At the PBEsol on r2SCAN+rVV10 geometries level, Ruddlesden-Popper Sr5Ti4O13 with 2 La for Sr and 2 Sc for Ti in 2 formula units (lowest arrangement found, stress-free, space group P-1, the ideal Ruddlesden-Popper cell's axes a ≤ b) (remark: not checked against measurements) shows a mean Born dynamical charge of titanium in the a direction of 6.64 e, an average Z*bb(Ti) of 6.60 e, a mean Born effective charge Z*cc of Ti of 5.90 e, a mean Born dynamical charge of scandium in the a direction of 4.66 e, an average Z*bb(Sc) of 4.65 e and a mean Born effective charge Z*cc of Sc of 4.50 e.